Q: What does r2SCAN on r2SCAN+rVV10 geometries give for a surface Rh atom (bonded to 9 Rh, and to C of the adsorbate; 0.1 Å above the adsorbate-free surface's top heavy atom) beside intact adsorbed Ru(EtCp)2 on clean Rh(111) (surface coverage 1.01 nm⁻²) (remark: partly dissociated, with a bond stretched by over 18%)?
A: The ground-state Bader charge of Rh is 0.07 e and the q_Bader(Rh) with the core hole (hole charge included) is -0.06 e.